Compound; Symmetry; Case; Functional; E_vac − E_CBM (DD-RSH-CAM) [eV]; Ionisation potential of the most stable crystal face calculated with DD-RSH-CAM [eV]
Ca3Si2P4; P2_1/c, #14; (10-1)-oriented surface; DD-RSH-CAM, as a correction to r2SCAN; 2.84; 4.48
rubidium tin oxide (Rb4SnO4); P-1, #2; (10-1)-oriented surface; DD-RSH-CAM, as a correction to r2SCAN; -0.71; 5.33